Calculations on the (010) facet of O₄PdSb (space group Cmmm, #65) with r2SCAN yield an electron work function of 6.58 eV.
With r2SCAN, we obtain for the (103) facet of praseodymium disilicide (space group I4₁/amd, #141) an electron work function of 4.18 eV.
Calculations on the (10-18) surface of La5InN4 (space group P63/mmc) with r2SCAN yield an electron work function of 2.33 eV.
With r2SCAN, we obtain for the (112) surface of NiIr3 (space group I4/mmm) an electron work function of 5.34 eV.
With r2SCAN, we obtain for the (051) surface of Sc2Zr3In10Pb5 (space group F222) an electron work function of 3.89 eV.
With r2SCAN, we obtain for the (110) facet of cubic perovskite BaMoO₃ an electron work function of 3.72 eV.
Calculations on the (010) facet of Au₂CuHg₂ (space group Cmmm, #65) with r2SCAN yield an electron work function of 4.53 eV.
With r2SCAN, we obtain for the (114) surface of TaNiB2 (space group I41/amd) an electron work function of 4.72 eV.
With r2SCAN, we obtain for the (011) facet of Ge₄Sc₂Ta₃ (space group Pnma, #62) an electron work function of 4.06 eV.
With r2SCAN, we obtain for the (101) facet of NiSi₂Sr₂ (space group C2/m, #12) (no spin) an electron work function of 2.98 eV.
Calculations on the (20-21) facet of Be₆NaO₃₆Sc₄Si₁₂ (space group P6/m, #175) with r2SCAN yield an electron work function of 4.10 eV.
Calculations on the (112) facet of AlNiPt₂ (space group I4/mmm, #139) with r²SCAN+rVV10 yield an electron work function of 5.00 eV.
With r2SCAN, we obtain for the (100) facet of Nb₉O₁₆Rb₄ (space group Fmm2, #42) an electron work function of 1.31 eV.
With r2SCAN, we obtain for the (01-14) facet of Al₄Au₃Pt₃Zn₂ (space group P-3m1, #164) an electron work function of 4.84 eV.
Calculations on the (110) facet of BLaLiPd₆ (space group F-43m, #216) with r2SCAN yield an electron work function of 3.73 eV.
With r2SCAN, we obtain for the (10-11) surface of YPt2Sn (space group P63/mmc) an electron work function of 3.38 eV.
Calculations on the (111) surface of HfTaB3 (space group Cmcm) with r2SCAN yield an electron work function of 4.03 eV.
Calculations on the (0001) facet of BaHf₆N₉ (space group R-3, #148) with r2SCAN yield an electron work function of 2.82 eV.
Calculations on the (001) facet of BaOsSc₂ (space group P4/nmm, #129) with r2SCAN yield an electron work function of 2.67 eV.
Calculations on the (021) facet of AgHf₂HgZr₄ (space group Pmmm, #47) with r²SCAN+rVV10 yield an electron work function of 3.82 eV.
With r2SCAN, we obtain for the (021) facet of Au₂CuTi₃ (space group Pmma, #51) an electron work function of 3.81 eV.
Calculations on the (10-11) surface of YRh3 (space group R-3m) with r2SCAN yield an electron work function of 3.24 eV.
Calculations on the (10-13) facet of AlPt₂Zr (space group P6₃/mmc, #194) with PBEsol yield an electron work function of 4.26 eV.
Calculations on the (01-15) facet of ordered La₂SiTe₀.₅S₀.₅ (space group R-3m, #166) with r²SCAN+rVV10 yield an electron work function of 3.69 eV.
With r2SCAN, we obtain for the (510) facet of AgPt₄Sn₅ (space group Cmcm, #63) an electron work function of 4.45 eV.
Calculations on the (11-2) facet of CaHf₃N₅Sc (space group C2/m, #12) with r2SCAN yield an electron work function of 1.81 eV.
With r2SCAN, we obtain for the (151) facet of Au₄Pd₅Sc (space group Cmmm, #65) an electron work function of 4.87 eV.
Calculations on the (010) facet of N₁₈Nb₃₅Re (space group Cm, #8) with r2SCAN yield an electron work function of 3.90 eV.
Calculations on the (02-21) surface of Ti3Mo2Tc2 (space group R-3m) with r2SCAN yield an electron work function of 3.64 eV.
Calculations on the (001) facet of Pd₂Ti (space group I4/mmm, #139) with r2SCAN yield an electron work function of 4.60 eV.
With r2SCAN, we obtain for the (221) surface of LaPt3 (space group Pm-3m) an electron work function of 3.89 eV.
Calculations on the (001) facet of CsTe₃Th₂ (space group P4/mmm, #123) with r2SCAN yield an electron work function of 1.66 eV.